DFT results

compound, symmetry, case, functional, remark, result
TiW2NbO8, "Pmm2, no. 25", "point defect Ta(W) (site 2 of 2), site fraction 1/4", optB86b-vdW, doubtful: it includes the strain energy of another functional's geometry, substitution energy -2.98 eV
Zr2AuAl2, P4/mbm, "(100) surface, 16.4 Å film", r²SCAN+SOC, -, work function 3.79 eV
BaPtBi, "P-6m2, no. 187", "point defect Cs(Ba), site fraction 1/8", r2SCAN, -, density of states within about 0.4 eV of the Fermi level 0.587 states/eV per atom
AgIn4(110), "I4/mmm, no. 139", 7.0 Å thick film, WC, doubtful, density of states within about 0.2 eV of the Fermi level 0.453 states/eV per atom
PbCdSn2S4, "Pm, no. 6", "two-dimensional crystal, 2 ML", r²SCAN+rVV10, -, mean distance to the nearest neighbour 2.677 Å; height between the outermost atoms 19.46 Å; mean spacing of the layers 11.20 Å
BaO6Cl2, Fdd2, "(010) surface, 13.3 Å film", HSE06, -, calculated band gap 7.13 eV
YNiSi, "I41md, no. 109", "point defect V(Y)^0, 30-atom supercell", BEEF-vdW, -, density of states within about 0.4 eV of the Fermi level 0.731 states/eV per atom
Pt2PdSi4, R-3m, "neutral Si interstitial, 28-atom cell", HSE06, -, density of states within about 0.4 eV of the Fermi level 0.236 states/eV per atom
MgZr3N4(100), "I4/mmm, no. 139", 11.3 Å thick film, vdW-DF-cx, doubtful: it includes the strain energy of another functional's geometry, surface energy 1.81 J/m²
VPt4, C2/m, "Hf substituting for V, 1 in 6", r2SCAN, -, lattice constant a 8.783 Å; lattice constant b 3.886 Å; lattice constant c 6.210 Å; mean distance from the doped site to its 12 nearest neighbours 2.801 Å; change in volume per atom 1.543 %
Pd5InSe, "P4/mmm, no. 123", "point defect Sn(In), site fraction 1/4", optB86b-vdW, -, density of states within about 0.4 eV of the Fermi level 0.477 states/eV per atom
Pd3CuZn(110), "Cmcm, no. 63", 7.9 Å thick film, GAM, doubtful, density of states within about 0.2 eV of the Fermi level 0.342 states/eV per atom
YNi2Ge(10-10), "P63/mmc, no. 194", 10.5 Å thick film, PBEsol, -, work function 3.50 eV
Sn4GeS4Se6, "Cm, no. 8", "two-dimensional crystal, 1L", HISS, -, electron affinity 5.33 eV
Ga4Bi3SbS8, "R-3m, no. 166", -, PET-OMat-S (machine-learned potential), -, bulk modulus 51 GPa
CsRbNbVN4, "F-43m, no. 216", -, PET-OMAD-S (machine-learned potential), -, formation energy -0.88 eV per atom
Cd2HgZn3S6, "P3m1, no. 156", "point defect Ga(Zn) (site 1 of 3), site fraction 1/12", r2SCAN, -, lattice constant a 3.983 Å; lattice constant c 19.77 Å; mean distance from the doped site to its 4 nearest neighbours 2.418 Å; change in volume per atom 0.817 %
CaMg6Cu6, "P6/mmm, no. 191", "point defect V(Cu)^0, relative to the pure elements, supercell of 39 atoms", HSE06, doubtful: it includes the strain energy of another functional's geometry, formation energy 0.89 eV
Ni5Sn, R32, -, HSE12, "doubtful: the cells may be in different spin or electronic states, so their differences needn't come from the stated change", density of states within about 0.4 eV of the Fermi level 0.283 states/eV per atom; spin polarisation near the Fermi level -18.00 %; largest spin moment on one atom 0.957 μB
LaRuCoB2, I-4m2, "(100) surface, 11.3 Å film", BLYP, doubtful: it includes the strain energy of another functional's geometry, surface energy 1.61 J/m²
Mn2SSe2, R-3m, -, rVV10, -, density of states within about 0.2 eV of the Fermi level 0.547 states/eV per atom; spin polarisation near the Fermi level 17.42 %; largest spin moment on one atom 3.649 μB; magnetocrystalline anisotropy (positive for an easy axis) -0.039 meV/atom; magnetocrystalline anisotropy per volume (positive for an easy axis) -0.317 MJ/m³; orbital moment of the most magnetic element 0.021 μB
PbSnPo2(11-20), "R-3m, no. 166", 9.2 Å thick film, HSE06, doubtful: it includes the strain energy of another functional's geometry, surface energy 0.18 J/m²
CsTlTe, "P3m1, no. 156", -, LDA, -, volume 41.4 Å³ per atom
SbAsO3, P21/c, "sheet, 3 layers", HISS, -, calculated smallest direct gap 5.407 eV
BeTlBr3(001), "C2/m, no. 12", 16.3 Å thick film, r²SCAN+rVV10, -, ionization potential 6.84 eV
ordered La4Ge2.5Sn0.5, "I-4, no. 82", "point defect V(La)^0 (3-fold site), 28-atom supercell", r2SCAN, -, mean outward shift of the defect site's first shell of neighbours 0.255 Å; largest shift of a host atom 0.691 Å
RbNaZnS2, C2/c, "(001) surface, 10.6 Å film", HSE06, -, surface energy 0.29 J/m²
CdCN2 (cadmium carbodiimide), "R-3m, no. 166", "point defect Al(C), site fraction 1/16", r2SCAN, -, lattice constant a 3.548 Å; lattice constant c 14.76 Å; mean distance from the doped site to its 2 nearest neighbours 1.711 Å; change in volume per atom 1.458 %
BaPdIn(10-10), "P-62m, no. 189", 6.7 Å thick film, r²SCAN+D3(BJ), -, work function 2.17 eV
Sc8Sn3Bi, "I4mm, no. 107", -, PBEsol, -, volume 23.2 Å³ per atom
SnTeS4, -, "point defect Ta(Sn) in a sheet, site fraction 1/12", r²SCAN+rVV10, -, calculated widest gap near the Fermi level 0.453 eV; calculated gap between filled and empty levels 0.336 eV
Y4AsTe3, Cmmm, "Ga substituting for As, 1 in 4", r2SCAN, -, density of states within about 0.4 eV of the Fermi level 0.406 states/eV per atom